Simulation summary

| formula | symmetry | system | method | remark | highest Γ-point phonon frequency [1/cm] |
|---|---|---|---|---|---|
| Sn2Ru | I4/mcm | +2% biaxial strain in (110), no Poisson relaxation | hybrid DFT (HSE06) | without LO-TO splitting | 215 |
| ScGeSe3 | Cmc21 | (010) plane strained biaxially by +0.5% | r2SCAN+rVV10 | without LO-TO splitting | 282 |